Calculated properties

Task: estimate the r2SCAN result for ordered HfGe0.5Si0.5 in P-4m2, no. 115 (spin polarization neglected).
Answer: heat of formation 0.36 eV atom⁻¹

Q: What does r2SCAN+U+rVV10 give for spinel MgRh2O4 in Fd-3m?
A: The mass per unit volume is 6.31 g cm⁻³.

Task: estimate the r2SCAN+rVV10 result for UO2Cl in C2/m.
Answer: shear elastic modulus 34 GPa and Young's modulus E 85 GPa

Q: What does HSE06 give for InSiSe3 in P-31m, no. 162?
A: The calculated E_gap is 1.64 eV.

Task: estimate the HSEsol result for CuGaGeS4 in I-4, no. 82.
Answer: calculated min. direct gap 2.90 eV, mass per unit volume 4.04 g cm⁻³ and formation energy with respect to competing phases 5 meV atom⁻¹
In experiments on CuGaGeS4 (tetragonal), the density is 3.83 g/cm³ (directly measured).

Task: estimate the r2SCAN result for Rb2PbMo2O8 in R-3m.
Answer: mass per unit volume 5.04 g cm⁻³, formation energy with respect to competing phases 11 meV atom⁻¹ and cohesive energy Ec 5.07 eV atom⁻¹

Q: What does r2SCAN give for BaFe2O2S2 in Pmna, no. 53?
A: The net magnetization is 0.00 μB/atom.

Q: What does r2SCAN give for VSiP in C2/m, no. 12?
A: The net magnetization is 0.00 μB/atom.